Q: What does MACE-MPA-0+D3(BJ) (machine-learned potential) give for ordered Ba0.5Ca0.5TiO3 (Pmm2, orthorhombic) (remark: without LO-TO splitting)?
A: The top optical phonon is 790 cm-1.

Task: estimate the DFT (PBEsol) result for V2RhNi (P4/mmm, tetragonal).
Answer: elastic Debye temperature 452.5 K

Q: What does hybrid DFT (HSE06) give for LaCoSb (I41md, tetragonal) (remark: doubtful: it relaxed to a cell whose proportions differ from the given one's by over 8%)?
A: The bulk modulus is 90 GPa.

Q: What does rVV10 give for CSe2 (P42/mnm) (remark: doubtful)?
A: The hole mass (harmonic mean over directions) is 0.949 m_e.